Computed values

crystal & symmetry & case & theory & remark & result \\
\hline
ScCo$_{6}$Ge$_{6}$ & P6/mmm, No. 191 & (10$\bar{1}$1) surface, 3.8-Å-thick slab & r²SCAN+rVV10 & - & work function Φ 4.69 eV \\
orthorhombic CaGe$_{2}$O$_{5}$ & - & $\mathrm{Fe_{Ge}}$ (6-fold site), site fraction 1/8 & DFT (LDA) & doubtful: it includes the strain energy of another functional's geometry & substitution energy 1.93 eV \\
Ta3Ti2C5 & R-3m & neutral C vacancy (next to 3 Ta and 3 Ti), 40-atom cell & DFT (PBEsol) & - & electronic DOS in a window of about ±0.4 eV centered on the Fermi energy 0.289 states/eV per atom \\
Na$_{4}$NpO$_{5}$ & I4/m, No. 87 & $\mathrm{V_{O}}^{0}$ (5-fold site), 30-site supercell, all Δμ = 0 relative to the elemental phases & MACE-MPA-0 (machine-learned potential) & - & E$_{f}$ 4.76 eV \\